Calculated properties

| formula | space group | system | method | remark | result |
|---|---|---|---|---|---|
| Mg₄CdHgSe₆ | P1 | - | PBEsol | doubtful | orientationally averaged effective hole mass (harmonic average) 0.376 m₀ |
| CaMg2AsP | Cmmm | - | WC | doubtful | orientationally averaged effective hole mass (harmonic average) 0.422 m₀ |
| Bi2AlGaO6 | Pcc2 | - | r²SCAN | - | orientationally averaged effective hole mass (harmonic average) 1.266 m₀; E_mix (ref. BiGaO₃ and BiAlO₃, both Pcca) 2.653 meV atom⁻¹ |
| ScBi2S4Cl | C2/m | - | PBEsol | - | orientationally averaged effective hole mass (harmonic average) 0.626 m₀ |
| BiSbSeTe₂ | R3̄m | two-dimensional structure, 1-layer-thick film | PBEsol+D3 | - | orientationally averaged effective hole mass (harmonic average) 0.262 m₀ |
| Mg₆ZnHgSe₆Te₂ | Cm | - | optB86b-vdW+U | - | orientationally averaged effective hole mass (harmonic average) 0.326 m₀ |
| As2Se3 | P-3m1 | - | PBEsol+D3(BJ) | - | orientationally averaged effective hole mass (harmonic average) 0.419 m₀ |
| WMoS₂Se₂ | Pmc2₁ | two-dimensional structure, 1-layer-thick film | r2SCAN+rVV10 | - | orientationally averaged effective hole mass (harmonic average) 0.493 m₀ |
| NaIn2I3 | Immm | - | LDA | - | orientationally averaged effective hole mass (harmonic average) 0.382 m₀ |
| HfSSe | C2/c | two-dimensional structure, 2 ML | rMS-RPBEl | - | orientationally averaged effective hole mass (harmonic average) 0.231 m₀ |
| BeZnS2 | Pmn21 | - | HLE17 | doubtful | orientationally averaged effective hole mass (harmonic average) 0.904 m₀ |
| Zr₃Pd₄SbPAs₂ | Fmm2 | - | HSE06 | - | orientationally averaged effective hole mass (harmonic average) 0.305 m₀; E_mix (ref. Zr₃Pd₄Sb₂As₂ and Zr₃Pd₄P₂As₂, both I4̄2m) 10.04 meV atom⁻¹ |
| SrCrO4 | Imma | - | PBEsol | - | orientationally averaged effective hole mass (harmonic average) 2.483 m₀ |
| In₂TeSe | P2/m | - | r2SCAN+rVV10 | - | orientationally averaged effective hole mass (harmonic average) 0.184 m₀ |
| Cd₂SeS | Pmc2₁ | - | r²SCAN | - | orientationally averaged effective hole mass (harmonic average) 0.350 m₀ |
| Mg₃Se₂S | Pm | - | AM05 | - | orientationally averaged effective hole mass (harmonic average) 0.642 m₀ |
| BiSbTe₃ | Pmn2₁ | two-dimensional structure, 1-layer-thick film | LDA | - | orientationally averaged effective hole mass (harmonic average) 0.590 m₀ |
| Ba₅S₄Te | Immm | - | PBEsol | - | orientationally averaged effective hole mass (harmonic average) 0.586 m₀ |
| InSbS | C2/m | - | optB86b-vdW | - | orientationally averaged effective hole mass (harmonic average) 0.559 m₀ |
| Pb₂Bi₂AsPO₁₀ | P1 | - | r2SCAN+rVV10 | - | orientationally averaged effective hole mass (harmonic average) 2.412 m₀; E_mix (ref. PbBiPO₅ and PbBiAsO₅, both P1̄) 3.405 meV atom⁻¹ |
| Rb3NbSeSTe2 | Cm | - | optB88-vdW | - | orientationally averaged effective hole mass (harmonic average) 0.965 m₀ |
| Ca₂ZrSnN₄ | P2/m | - | revTPSS | - | orientationally averaged effective hole mass (harmonic average) 0.383 m₀ |
| NaAlSe2 | I-42d | - | LDA | - | orientationally averaged effective hole mass (harmonic average) 0.519 m₀ |
| Ga₄Te₅Se | P1 | - | r²SCAN | - | orientationally averaged effective hole mass (harmonic average) 0.308 m₀; E_mix (ref. Ga₂Se₃ and Ga₂Te₃, both Cc) 3.479 meV atom⁻¹ |
| Nb₂Rh₂InSb | I4̄2d | - | PBEsol | doubtful: the gap is so narrow that the bands may be inverted | orientationally averaged effective hole mass (harmonic average) 0.251 m₀ |
| CsNa₂TaSe₄ | I4̄2m | - | PBEsol | - | orientationally averaged effective hole mass (harmonic average) 1.265 m₀; Voigt–Reuss–Hill shear modulus 6.53 GPa; E_VRH 17.58 GPa; elastic tensor component C11 38.54 GPa; elastic tensor component C12 17.23 GPa; elastic tensor component C13 10.87 GPa |
| Ga₃PAsSb | Cmc2₁ | - | TASK | - | orientationally averaged effective hole mass (harmonic average) 0.192 m₀ |
| Cd₃HgZnS₅ | R3m | - | PBEsol | - | orientationally averaged effective hole mass (harmonic average) 0.243 m₀; Voigt–Reuss–Hill shear modulus 18.80 GPa; E_VRH 51.32 GPa; elastic tensor component C11 91.24 GPa; elastic tensor component C12 48.39 GPa |
| Y2CI2 | P-3m1 | - | rVV10 | - | orientationally averaged effective hole mass (harmonic average) 0.454 m₀ |
| In₃Ga₅Se₄S₄ | Pm | - | r²SCAN | - | orientationally averaged effective hole mass (harmonic average) 0.372 m₀ |
| GeSe | R-3m | sheet, 2 layers | WC | - | orientationally averaged effective hole mass (harmonic average) 0.242 m₀ |
| RhTeBr | C2/m | two-dimensional structure, 3 ML | r2SCAN+D3(BJ)-ATM | - | orientationally averaged effective hole mass (harmonic average) 1.888 m₀ |